DFT results

MACE-MPA-0 (machine-learned potential) gives Co2CuPtNi3 (No. 2) a volume of 12 Å³ per atom.